Calculated properties

LaAg₃Al₂ (P6/mmm, hexagonal), substitutional Au impurity at the Ag site (AuAg), dopant: Au, 5.56%; r²SCAN; lattice constant a 5.754 Å; lattice constant c 4.241 Å; mean distance from the doped site to its 8 nearest neighbours 2.775 Å; change in volume per atom -0.053 %
In2CuAu3Sn3 (P3m1); HISS; density of states within about 0.4 eV of the Fermi level 0.285 states/eV per atom
GaAlAsSb (Pmm2, orthorhombic), (100) surface plane, 18.8-Å-thick slab; LDA; ionization energy 4.88 eV
Cs₂K₂Mg₄Sb₃As (I4mm, tetragonal); HSE06; hole mass (harmonic mean over directions) 0.518 m_e; shear modulus (Hill average) 12.24 GPa; Young's modulus (Hill average) 30.04 GPa; energy of mixing from CsKMg2Sb2 and CsKMg2As2 in the P4mm structure 10.13 meV/atom; Poisson's ratio (Hill average) 0.228; longitudinal speed of sound in a polycrystal 3.096 km/s
Ba3Zn4Si4 (Immm), neutral Zn interstitial, 33-atom cell, from the pure elements; PBEsol; formation energy 1.09 eV
FeOs₂RuAl₈ (Pm, monoclinic); PBEsol+SOC; theoretical band gap 0.00 eV
Au₅Cu₇ (C2/m, monoclinic), neutral Au vacancy defect (VAu) (next to 5 Au and 7 Cu), Cu-rich case, periodic cell with 36 atoms; HSE06 (remark: doubtful: it includes the strain energy of another functional's geometry); formation energy 0.79 eV
Al₇PSb₆ (I4̄m2, tetragonal), substitutional B impurity at the Al site (BAl) (site 1 of 4), substituted fraction x = 1/14; HSE06; theoretical widest gap near the Fermi level 1.369 eV; theoretical gap between filled and empty levels 1.369 eV